First-principles data

Na<sub>4</sub>Mg<sub>3</sub>ZnAs<sub>4</sub> (space group No. 121) / PET-OMAD-S (machine-learned potential) / volume: 22.1 Å³/atom